WO⁺ formation from gas-phase W(O)H (e⁻ + W(O)H → WO⁺ + H + 2e⁻) was studied in B2GP-PLYP-D3(BJ)//ωB97X-D3(BJ) (remark: not checked against measurements), where its thermochemical threshold energy at 0 K equals 10.47 eV. the gas-phase ion-pair formation e⁻ + BHEt2 → BEt2⁺ + H⁻ + e⁻ was studied in PBE0-D3(BJ)//ωB97X-D3(BJ) (remark: not checked against measurements), where its thermochemical threshold energy at 0 K equals 9.55 eV.